Ce3CuSiS7 in P63; r2SCAN meta-GGA; B<sub>0</sub> 66 GPa
Nb6ZnSn in Cmmm; r2SCAN meta-GGA; B<sub>0</sub> 168 GPa
SrYMg4 in F-43m; r2SCAN meta-GGA; B<sub>0</sub> 35 GPa
La4FeSn8 in Pmm2; r2SCAN meta-GGA; B<sub>0</sub> 56 GPa
Sr<sub>3</sub>Ag<sub>2</sub>Bi<sub>4</sub> intermetallic in C2/m; r2SCAN+rVV10; B<sub>0</sub> 42 GPa
barium silver oxide (Ba<sub>2</sub>AgO<sub>4</sub>) in I4/mmm; r2SCAN meta-GGA; B<sub>0</sub> 101 GPa
terbium copper germanide (TbCuGe) in P6<sub>3</sub>mc; r2SCAN meta-GGA; B<sub>0</sub> 87 GPa
titanium ruthenium silicide (Ti<sub>6</sub>RuSi<sub>2</sub>) in P-62m; r2SCAN meta-GGA; B<sub>0</sub> 145 GPa
cesium barium chromium fluoride (CsBa<sub>2</sub>Cr<sub>2</sub>F<sub>11</sub>) in I4/mmm; r2SCAN+U; B<sub>0</sub> 43 GPa
Y<sub>15</sub>Si<sub>9</sub>C in P6<sub>3</sub>mc; r2SCAN meta-GGA; B<sub>0</sub> 74 GPa
CaPd2Bi in Fm-3m; r2SCAN meta-GGA; B<sub>0</sub> 85 GPa
Mg2Ni7 in C2/m; r2SCAN meta-GGA; B<sub>0</sub> 148 GPa
Cu<sub>2</sub>GeTe<sub>3</sub> in Cc; r2SCAN+rVV10; B<sub>0</sub> 58 GPa
lithium iodide (LiI) in P6<sub>3</sub>/mmc; r2SCAN+rVV10; B<sub>0</sub> 23 GPa [lab value: LiI (Fm-3m): bulk modulus = 17.26 GPa (298 K, isothermal)]
indium aluminum arsenide (InAl<sub>2</sub>As<sub>3</sub>) in Cc; r2SCAN+rVV10; B<sub>0</sub> 71 GPa
DyCd2 in P6/mmm; r2SCAN meta-GGA; B<sub>0</sub> 62 GPa